{"formula": "pseudomorphic Zn film on Ir(111)", "xc": "r²SCAN+rVV10", "remark": "this method missed its lab check on wetting", "per-atom energy of deposited monolayer 1 relative to the unstrained bulk metal (negative if the film wets the substrate) [eV]": -0.89, "energy per atom to add ML 2, referenced to strain-free bulk metal [eV]": -0.11, "energy per atom to add ML 3, referenced to strain-free bulk metal [eV]": -0.03, "first-monolayer wetting energy per unit area relative to the bulk metal (negative = wetting) [J/m^2]": -2.24, "E_b per atom at 1 ML vs. free atoms (positive = bound) [eV]": 2.57, "first-monolayer subsurface energy relative to the surface overlayer, per atom (negative if burial is favoured) [eV]": 0.39}
{"formula": "gaseous NbOBr⁻", "case": "anion of: bromooxoniobium", "xc": "ωB97M-V//ωB97X-D3(BJ)", "multiplicity of the most stable spin state": 4}
{"formula": "Mg–Tl pair (neutral atoms, isolated)", "case": "lowest electronic state found, head-on collision, by centre-of-mass energy", "xc": "scalar-relativistic PBE0", "remark": "not checked against measurements; lacks spin-orbit coupling, which matters here", "r_min at 1 eV [Å]": 2.227, "r_min at 3 eV [Å]": 1.990, "r_min at 10 eV [Å]": 1.659, "r_min at 30 eV [Å]": 1.352, "r_min at 100 eV [Å]": 1.056, "r_min at 300 eV [Å]": 0.805}
{"formula": "elementary step Al(CH₃)₂Cl* + * → Al(CH₃)Cl* + CH₃* on Mo(111)", "xc": "optB88-vdW//rev-vdW-DF2", "remark": "the same calculation in rev-vdW-DF2 missed its lab check", "intrinsic activation energy of the surface step, from the adsorbed reactant [eV]": 0.52, "E_TS relative to the gas-phase reactant [eV]": -2.62}
{"formula": "P2(a) → 2 P(a), Al₃Sc(111), Al/Sc termination", "xc": "rev-vdW-DF2", "P–P distance at the transition state (breaking bond) [Å]": 3.53, "imaginary frequency of the transition state (magnitude, rigid slab) [cm^-1]": 55, "Q_ads^TS (Bader, net) [e]": -3.01, "E_ZPE(TS) − E_ZPE(IS) [eV]": -0.01}
{"formula": "aqueous Si(OH)₂O(SiH₂O)₂ + H₃PO₄ ring-opening reaction (Si–O scission at Si(OH)₂-O, cluster model of strained SiO₂)", "case": "3 further explicit waters, etchant at 1 mol/L, associative path", "xc": "PBE0-D3(BJ)/SMD//B3LYP-D4", "remark": "this method missed its lab check", "ΔG‡ at 25 °C (maximum rise in G from the reactants or any prior minimum) [kJ/mol]": 69.3, "log10 of the pseudo-first-order Eyring rate constant per bond in s⁻¹ at 25 °C and 1 mol/L etchant": 0.7}
{"formula": "the gas-phase dissociation InMe(O2CH)⁻ → In(O2CH)⁻ + CH3", "xc": "ωB97M-V//ωB97X-D3(BJ)", "remark": "not checked against measurements", "energy change on dissociation at 0 K [eV]": 2.36}
{"formula": "the W adatom on bcc W(111)", "case": "in a larger cell of 135 sites, ideal cut", "xc": "RPBE", "remark": "the same calculation in r2SCAN missed its lab check; this ideal face wouldn't be stable in equilibrium", "E_m [eV]": 2.38}
{"formula": "In-Ga-Zn oxide (amorphous, 1:3:2 metal atomic ratio)", "case": "O atom (bonded to 1 In, 1 Ga and 1 Zn; 2.98 Å from the defect) at an O vacancy (charge +2; the missing O was bonded to 3 Ga; nearest metals Ga at 2.3 Å, Ga at 2.6 Å, Ga at 2.8 Å, Ga at 2.8 Å and Zn at 2.9 Å)", "xc": "DFT-r2SCAN", "remark": "such values missed their lab check; a learned potential made the glass", "¹⁷O quadrupole coupling constant (C_Q) [MHz]": 5.37, "EFG asymmetry parameter η": 0.62}
{"formula": "one Pd atom on free-standing monolayer 1H-WSe2 with O in place of one Se of the upper face", "case": "at the transition state for passing through", "xc": "r²SCAN+rVV10", "deformation energy, E_def, of the 2D sheet [eV]": 5.83}
{"formula": "Ti-doped antipolar orthorhombic Pbca Hf₀.₅Zr₀.₅O₂ with 6.25% of the cation sites occupied by Ti", "case": "clamped to the polar phase's (001) plane at -3% biaxial strain, in its own lowest orientation, one quasi-random Hf15Zr15Ti2O64 cell", "xc": "DFT-r2SCAN", "remark": "not checked against measurements", "film energy relative to the polar orthorhombic phase (Pca2_1) film [meV per formula unit]": -76.5}
{"formula": "hydroxylated β-Ga2O3(010), with 5.8 terminal OH and 5.8 bridging OH per nm²", "case": "reaction (O)2GaMe* + H2O → (O)2Ga(OH)* + CH4 (co-reactant's ligand exchange; following O-H* + GaMe3 → O-GaMe2* + CH4 and then O-H* + O-GaMe2* → (O)2GaMe* + CH4; the grafted Ga is bonded to two O and two OH of the surface), 1.37 nm² cell", "xc": "ωB97M-V//r²SCAN+rVV10", "remark": "r2SCAN+rVV10 missed its lab check on barriers; a higher saddle may lie on the way; a lower path may exist; the barrier may be largely the molecule's release from another site", "ΔE‡ (from the adsorbed state) [eV]": 1.62, "E_TS relative to separated reactants [eV]": 0.49, "ΔE‡_rev (adsorbed products) [eV]": 1.19}
{"formula": "sapphire (Al₂O₃)", "case": "N_O, neutral, 1 unpaired electron, 1e20 defects/cm³", "xc": "HSE06 (partly with r²SCAN force constants) + T-matrix and Boltzmann transport", "remark": "the same calculation in r2SCAN missed its lab check; leaves out scattering by the defect's spin or reorientation", "average defect scattering rate of 2 THz phonons from mass contrast alone [ns⁻¹]": 0.00038, "average defect scattering rate of 3 THz phonons from mass contrast alone [ns⁻¹]": 0.0019, "average defect scattering rate of 4 THz phonons from mass contrast alone [ns⁻¹]": 0.0060, "average defect scattering rate of 6 THz phonons from mass contrast alone [ns⁻¹]": 0.031, "average defect scattering rate of 8 THz phonons from mass contrast alone [ns⁻¹]": 0.072, "average defect scattering rate of 12 THz phonons from mass contrast alone [ns⁻¹]": 2.2}
{"formula": "otherwise H-terminated 4H-SiC(112̄0)", "case": "reaction SiH3* → SiH3(g) (desorption of a radical) at a surface Si atom, a neighbouring C bears H, 1.07 nm² cell", "xc": "HSE06-D3(BJ)//r²SCAN+rVV10", "remark": "not checked against measurements", "energy cost of desorption [eV]": 3.37}
{"formula": "(2×1)-reconstructed Si₀.₅Ge₀.₅(100) surface with each dimer atom terminated by one chlorine atom", "case": "etch step (*Ge)2(*SiCl)GeCl + Cl2(g) → (*Ge)2GeCl2 + *SiCl2 (Cl2 breaking the Ge-Si dimer bond), at the Ge that starts bonded to Cl at 2.16, Ge at 2.44, Ge at 2.45 and Si at 2.47 Å, whose 2.47 Å bond breaks, 1.22 nm² cell", "xc": "r²SCAN+rVV10", "remark": "its k-points omit Γ, so the gap may be too wide; one random arrangement of the alloy", "vacuum-referenced highest occupied eigenvalue of the slab prior to the step [eV]": -6.30, "energy of the lowest unoccupied state of the initial slab, referenced to vacuum [eV]": -4.82}
{"formula": "Sigma 17 (410)[001] symmetrical tilt GB in HfN with the NaCl structure", "xc": "DFT-r2SCAN", "remark": "not checked against measurements", "work of separation, W_sep [J/m^2]": 1.97}
{"formula": "SiO₂(101) (α-cristobalite, 4.9 single silanols per nm² as prepared) after adsorption of HF to a coverage of 2.5 per nm²", "case": "removal of one surface atom as H2O(g), 1.63 nm² cell", "xc": "RPBE//r²SCAN+rVV10", "remark": "not checked against measurements; an upper bound", "minimum removal energy over the sites sampled, any ligands coming from the surface [eV]": 0.43}
{"formula": "the gas-phase ion-pair formation e⁻ + AsHEt → AsEt⁺ + H⁻ + e⁻", "xc": "PBE0-D3(BJ)//ωB97X-D3(BJ)", "remark": "not checked against measurements", "thermodynamic threshold energy at 0 K [eV]": 10.70}
{"formula": "pristine cobalt (0001) substrate", "case": "reacted PH3 (split into PH2 (on Co) and H (on Co)), coverage 1.19 per nm²", "xc": "r²SCAN on r²SCAN+rVV10 geometries", "remark": "other products may be lower", "work function with the adsorbate present [eV]": 4.52}
{"formula": "amorphous In-Ga-Zn oxide (In:Ga:Zn = 1:4:1)", "case": "O atom (bonded to 1 In and 2 Ga; 3.22 Å from the defect) at interstitial H (charge +1; as a hydroxyl; nearest metals Ga at 2.4 Å, Ga at 2.5 Å, Ga at 2.6 Å, Ga at 2.6 Å and In at 2.7 Å)", "xc": "HSE06 on r²SCAN geometries", "remark": "such values missed their lab check; a learned potential made the glass", "¹⁷O quadrupole coupling constant (C_Q) [MHz]": 5.56}
{"formula": "the aqueous cleavage of the Si-O bond of Si(OSiH3)F2-OSiH3 (a cluster model of SiO2) by acid hydrolysis with H3O⁺", "case": "3 further explicit waters, etchant at 1 mol/L, associative path", "xc": "DLPNO-CCSD(T)/CBS//B3LYP-D4 plus ωB97M-V/SMD solvation", "remark": "this method missed its lab check; probably too high, as the hydronium must stay beside the bond", "G_rel of the reactant complex (RC) at 25 °C, with the infinitely separated reactants set to zero [kJ/mol]": 44.7, "ΔG_TS1 relative to the sum of the isolated reactants (Si–O bond making, T = 25 °C) [kJ/mol]": 82.2, "G_rel of the 1st intermediate (adduct, T = 25 °C, referenced to separated reactants) [kJ/mol]": 77.8, "G(TS2) − G(separated reactants) for H transfer at 25 °C [kJ/mol]": 89.4, "free energy of intermediate 2 (an adduct) with respect to the isolated reactants at 25 °C [kJ/mol]": 86.7, "Gibbs energy of the third reaction intermediate (adduct) minus the summed Gibbs energies of the individual reactants at 25 °C [kJ/mol]": 86.6}
{"formula": "S–Lu pair (neutral atoms, isolated)", "case": "lowest electronic state found, head-on collision, by centre-of-mass energy", "xc": "scalar-relativistic r²SCAN", "remark": "not checked against measurements", "r_min at 1000 eV [Å]": 0.573, "r_min at 3000 eV [Å]": 0.4047}
{"formula": "Ru(0001), with a full layer of H in fcc hollows", "case": "F atom (bonded to Ru of the surface; F-surface Ru 2.10 Å) of reacted ClF3 (split into ClF2 (on Ru) and F (on Ru)), coverage 0.99 per nm²", "xc": "r²SCAN ΔSCF on r²SCAN+rVV10 geometries", "remark": "its lab check passed, but had no case like this; other products may be lower", "BE(F 1s) relative to the Fermi edge with single-line experimental calibration [eV]": 682.49}
{"formula": "reaction Al(CH3CH(CH2)CH3)2(EtCp)* → Al(CH3CH(CH2)CH3)2* + (EtCp)* on Al/Co-terminated CoAl(110)", "xc": "harmonic transition-state theory on r²SCAN+rVV10//rev-vdW-DF2", "remark": "the same calculation in rev-vdW-DF2 missed its lab check on barriers; the program warned about an electronic state; the slab's lower magnetic state isn't used", "log10 of the forward rate coefficient in s⁻¹ at 200 °C": 5.5, "log10 of the forward rate coefficient in s⁻¹ at 300 °C": 6.9, "log10 of the forward rate coefficient in s⁻¹ at 400 °C": 7.9}
{"formula": "Si(100)-(2×1), with one Cl on each dimer atom", "case": "etch step Cl(g) → Cl (on the site's own Si), with the surface's Ge-Si (the named bond) parted (the first reaction of Cl• near the Si-Ge back bond of (*Ge)(*Si)SiCl2; once the site has reacted with 1 Cl2; Ge in place of one of the site's Si neighbours), 1.18 nm² cell", "xc": "transition-state theory on HSE06-D3(BJ)//r²SCAN+rVV10 with a ωB97M-V cluster correction", "remark": "r2SCAN+rVV10 missed its lab check on barriers; another bond may react more easily; includes the strain of a crowded layer; semilocal DFT tends to lower or remove radicals' barriers; the path was followed in a higher electronic state; the saddle may be that of another motion", "base-10 logarithm of the forward rate constant in s⁻¹ at 25 °C, with the adsorbed state as the initial state": 11.2, "base-10 logarithm of the forward rate constant in s⁻¹ at 250 °C, with the adsorbed state as the initial state": 11.6}
{"formula": "the gas-phase ligand exchange Mo(CH2CHCH2)Cp(CO)2 + AlH3 → MoH(CH2CHCH2)(CO)2 + AlH2Cp", "xc": "r²SCAN-D4//ωB97X-D3(BJ)", "remark": "not checked against measurements", "enthalpy of the singlet transition state for step 1 of 2 relative to the separated reactants at 298 K [kJ/mol]": 41.5}
{"formula": "Ge", "case": "Hᵢ-Si_Ge pair, at the measured lattice, charge +1, C3v symmetry, atom: the defect's Si, with 1 H and 3 Ge as neighbours", "xc": "DFT-r2SCAN", "largest principal self-force constant with all other atoms frozen [eV/Å²]": 13.7, "on-site force constant along the intermediate principal axis (all other atoms fixed) [eV/Å²]": 13.6, "smallest eigenvalue of the on-site force-constant matrix with all other atoms held fixed [eV/Å²]": 13.4}
{"formula": "w-AlN with 6.25% Zr and 2.08% compensating vacancies on the cation sublattice", "case": "(0001) film at -3% biaxial strain, one quasi-random Al44Zr3N48 cell", "xc": "DFT-PBEsol", "remark": "not checked against measurements", "piezoelectrically stiffened longitudinal sound velocity along the c axis [km s⁻¹]": 10.15}
{"formula": "native oxide of Co metal (wurtzite CoO(0001) model, 5.7 bridging OH groups per nm²)", "case": "reaction O-H* + Ru(EtCp)2 → O-Ru(EtCp)* + EtCpH (Ru(EtCp)2 = bis(ethylcyclopentadienyl)ruthenium) at a full inhibitor layer of butanethiol (bound by BuSH + OH* → C4H9S* + H2O; 5.7 per nm²), less one molecule per cell,, 1.40 nm² cell, gas at 10 Pa", "xc": "transition-state theory on HSE06-D3(BJ)//r²SCAN+rVV10", "remark": "not checked against measurements; a structure isn't fully relaxed; from a constrained structure, not a true saddle; the final products' energy is unknown; with estimated vibrations", "log10 of the net rate per site in s⁻¹ at 150 °C, ignoring competing reactions": -76.4, "log10 of the net rate per site in s⁻¹ at 250 °C, ignoring competing reactions": -62.0, "log10 of the net rate per site in s⁻¹ at 350 °C, ignoring competing reactions": -52.2}
{"formula": "single Cu atom adsorbed on Ir(110)", "xc": "transition-state theory on r²SCAN+rVV10 with PBEsol's prefactor", "remark": "this method missed its lab check on barriers; the program warned about an electronic state; the slab's magnetism may be an artefact; the prefactor is assumed, and may be tenfold off", "single-path rate of place exchange between adatom and surface atom at 25 °C [s⁻¹]": 2e-10, "single-path rate of place exchange between adatom and surface atom at 100 °C [s⁻¹]": 5.7e-06, "single-path rate of place exchange between adatom and surface atom at 250 °C [s⁻¹]": 0.68, "single-path rate of place exchange between adatom and surface atom at 400 °C [s⁻¹]": 440}
{"formula": "one titanium atom substituting for nickel in the uppermost plane of the nickel-terminated (100) face of delta-Ni₂Si", "case": "axes b < a < c", "xc": "BEEF-vdW on rescaled rev-vdW-DF2 geometries", "remark": "the same calculation in rev-vdW-DF2 missed its lab check on pure metals", "energy change on moving the impurity to this site from an equivalent site 4.4 Å below the surface [eV]": -0.04}
{"formula": "a-InGaZnO₄ model prepared by cooling at 270 K/ps", "case": "Zn atom (neighbours O at 1.90, 1.91, 1.99 and 2.22 Å; nearest metal Zn at 2.68 Å; 2.7 Å from the defect) at an O vacancy (charge +2; the missing O was bonded to 2 Ga and 1 Zn; nearest metals Ga at 2.1 Å, Ga at 2.7 Å, Zn at 2.7 Å, Ga at 3.4 Å and Zn at 3.9 Å)", "xc": "LAK ΔSCF on r²SCAN geometries", "remark": "not checked against measurements; a learned potential made the glass; without the cell's charged background, about 0.2 eV higher per unit of positive charge", "Zn 2p binding energy relative to the average for zinc in the defect-free film [eV]": 0.30}